At the HSE06 on r²SCAN geometries level, an In atom (bonded to 6 O; 3.95 Å from the defect) at interstitial H (charge -1; as a hydroxyl; nearest metals Zn at 2.4 Å, Zn at 2.6 Å, In at 2.8 Å, In at 2.8 Å and In at 2.9 Å) in amorphous InGaZnO4 (a-InGaZnO4) (remark: such values missed their lab check, which had only other elements; a learned potential made the glass; it may ionize in a larger cell; metals trap two of the electrons, and in HSE06 such forms are almost never as stable as charge +1) shows a ¹¹⁵In C_Q of 254 MHz.
According to HSE06 on r²SCAN geometries, a Ga atom (bonded to 4 O; 3.58 Å from the defect) at an O vacancy (charge 0; the missing O was bonded to 3 In and 1 Ga; nearest metals In at 1.7 Å, In at 2.0 Å, Ga at 2.2 Å, In at 2.7 Å and Ga at 3.3 Å) in indium gallium oxide (amorphous, 2 In per 1 Ga) (remark: such values missed their lab check; a learned potential made the glass; includes a lasting rearrangement of the glass) has a ⁷¹Ga C_Q of 23.6 MHz.